r2SCAN run on monoclinic CsCuRuF₆ [C2/c, #15] finished: average atomic basin volume of cesium from Bader analysis = 37.9 Å^3, average atomic basin volume of copper from Bader analysis = 8.9 Å^3, average atomic basin volume of ruthenium from Bader analysis = 12.2 Å^3, average atomic basin volume of fluorine from Bader analysis = 14.1 Å^3
r2SCAN run on tetragonal Ta₆MnFe [I4/mmm, #139] finished: average atomic basin volume of tantalum from Bader analysis = 16.8 Å^3, average atomic basin volume of manganese from Bader analysis = 14.5 Å^3, average atomic basin volume of iron from Bader analysis = 14.4 Å^3